Computed values

Task: estimate the r2SCAN+U result for Cs2LiWF6 (space group Pmmn).
Answer: atomic volume 17.1 A^3/atom

Q: What does r²SCAN give for tetragonal La2Ni2Pt5In (space group P4/mbm, tetragonal)?
A: The CIELAB lightness is 80, the CIELAB red-green coordinate a* is -1, the CIELAB yellow-blue coordinate b* is 4 and the CIELAB chroma C* is 4.

Q: What does HSE give for monoclinic CaMg5Cl12 (space group C2/m, monoclinic)?
A: The computed band gap with SOC is 6.83 eV.

Task: estimate the r2SCAN+rVV10 result for C23H22BrN3O3 (space group P1).
Answer: convex hull distance ΔE_hull 233 meV per atom, E_coh 4.98 eV per atom and density 1.58 g/cm³

Q: What does r²SCAN give for hexagonal Nb4InB2P (space group P-6m2, hexagonal)?
A: The formation energy from the elements is -0.71 eV per atom.

Q: What does r²SCAN give for LaZnSn (space group P63/mmc)?
A: The optical absorption per unit volume of a small spherical particle in water between 400 and 700 nm is 14 μm²/μm³ and the optical absorption per unit volume of a small spherical particle in water between 700 and 1350 nm is 3.9 μm²/μm³.

Q: What does r2SCAN+rVV10 give for monoclinic C13H18N2O5 (space group P21, monoclinic)?
A: The computed minimum direct energy gap is 3.59 eV.

Task: estimate the r²SCAN result for tetragonal YV2Ru2 (space group I4/mmm, tetragonal).
Answer: average Bader charge of Y 1.71 e, average Bader charge of V 0.85 e and average Bader charge of Ru -1.70 e

Q: What does r2SCAN+rVV10 give for Na2PtBr5 (space group Cmcm)?
A: The electronic DOS at the Fermi energy is 0.062 per eV per atom.

Q: What does r²SCAN give for CeCrN2H (space group P4/mmm)?
A: The formation energy from the elements is -1.06 eV per atom.

Q: What does r²SCAN give for orthorhombic ScPd6Ga (space group Cmmm, orthorhombic)?
A: The computed E_g is 0.00 eV.

Task: estimate the r2SCAN+rVV10 shifted to the HSE06 gap result for orthorhombic GeO (space group Pbcm, orthorhombic).
Answer: photon energy at which the direct absorption coefficient reaches 1 μm⁻¹ 3.64 eV, computed absorption onset energy minus bandgap 0.55 eV, photon energy at which the direct absorption coefficient reaches 10 μm⁻¹ 4.05 eV, direct-transition absorption coefficient α(589 nm) 0.00 per μm and ideal PCE at 0.5 μm absorber thickness (direct transitions only) 0.6 %